Computed values

[r²SCAN+rVV10] ScGeSe₃ (space group Cmc2₁, orthorhombic), (010) facet, top layer Se, then Se and Ge: cleavage energy = 17.8 meV Å⁻², azimuthally averaged tensile surface stress = 0.1 N/m